Calculated properties

Task: estimate the vdW-DF2 result for H₂S/TiN(111) (Ti-terminated, clean) (adsorbed without dissociation, 1.08/nm²) (remark: at best metastable, as a reacted form is lower in r2SCAN+rVV10).
Answer: minimum S-Ti distance between adsorbate S and surface Ti 2.52 Å